Computed values

DFT-PBEsol gives tetragonal Cs₂SnCl₂I₂ in I4/mmm (remark: doubtful) a mean electronic relative permittivity of 4.869 and a long-wavelength refractive index (mean over directions) of 2.207. DFT (r2SCAN) predicts that monoclinic Mg₂CdSe₃ in Cc has a mean electronic relative permittivity of 4.829 and a long-wavelength refractive index (mean over directions) of 2.197. SG4 gives tetragonal RbNaMg₂P₂ in P4mm (remark: doubtful) a mean electronic relative permittivity of 6.723 and a long-wavelength refractive index (mean over directions) of 2.593. DFT-PBEsol predicts that In2GaAlP4 in P-4m2 (remark: doubtful) has a mean electronic relative permittivity of 10.40 and a long-wavelength refractive index (mean over directions) of 3.225.